Calculated properties

r²SCAN ΔSCF on r²SCAN+rVV10 geometries predicts that a C atom (bonded to 3 H and C) of intact adsorbed EtCOOH on bare, unpassivated (110) RuAl (adsorption density 1.00 nm⁻²) (remark: not checked against measurements) has a core-level C 1s binding-energy shift (relative to C bonded to 3 H and C in gaseous EtCOOH, after adding the adsorbate-free surface's work function) of -1.56 eV, an initial-state part of the C 1s shift (relative to C bonded to 3 H and C in gaseous EtCOOH, after adding the adsorbate-free surface's work function) of 0.62 eV and a final-state (screening) part of the C 1s shift (relative to C bonded to 3 H and C in gaseous EtCOOH, after adding the adsorbate-free surface's work function) of -2.18 eV.